First-principles data

Task: estimate the PBEsol result for Ir2ZnAl (Pm-3m).
Answer: V/N 13.3 Å³ per atom

Q: What does PET-MAD-S 1.6+D3(BJ) (machine-learned potential) give for Zn$_5$CdSe$_4$Te$_2$ (P31m) (+1.6% biaxial strain in the (0001) plane)?
A: The strain energy per atom is 4.299 meV per atom and the average in-plane stress (tensile positive) is 1.678 GPa.

Task: estimate the G0W0+BSE result for C$_7$F$_5$N (Pc).
Answer: electron–hole binding energy of the lowest direct excitonic state 2.266 eV, optical gap (lowest bright exciton) 4.688 eV and refractive index at 589 nm including excitonic effects 1.618

Q: What does MS0 give for CuNi$_2$Zr$_3$ (P4/mmm)?
A: The density of states N(E) averaged over approximately E$_F$ ± 0.2 eV is 1.123 states/eV per atom.

Task: estimate the MACE-MPA-0 (machine-learned potential) result for Ta2W3C2N3 (P3m1).
Answer: elastic constant C$_{44}$ 76.04 GPa, ν$_{VRH}$ 0.339, longitudinal wave velocity of the polycrystalline aggregate 5.458 km s⁻¹, polycrystalline shear wave velocity 2.694 km s⁻¹ and elastic Debye temperature θ$_D$ 411.3 K

Q: What does HSE12 give for CuRhCr$_2$ (P4/mmm)?
A: The density of states N(E) averaged over approximately E$_F$ ± 0.4 eV is 0.510 states/eV per atom and the maximum site-projected spin moment is 3.768 μB.

Q: What does LAK give for BaAl2SnO6 (P4/mmm)?
A: The density of states N(E) averaged over approximately E$_F$ ± 0.2 eV is 0.114 states/eV per atom.

Task: estimate the PBEsol result for Cu$_6$Ni$_5$Mn (Immm).
Answer: V/N 11.0 Å³ per atom

Q: What does PBEsol give for AgTa$_2$ (Fmmm)?
A: The V/N is 17.3 Å³ per atom.

Q: What does r²SCAN give for Y2Zn17 (R-3m) (+2.4% biaxial strain in the (0001) plane, other dimensions held)?
A: The R at 589 nm is 64.00 %, the real refractive index (589 nm) is 4.097, the k at 589 nm is 4.421, the real refractive index (193 nm) is 0.423 and the k at 193 nm is 2.094.

Task: estimate the r²SCAN result for VNiAs (Pnma) (+1% uniaxial strain along [100]).
Answer: calculated E$_{gap}$ 0.00 eV

Q: What does SCAN give for Li2InGaS4 (I-42m) (remark: doubtful: it includes the strain energy of another functional's geometry)?
A: The formation enthalpy is -1.16 eV atom⁻¹.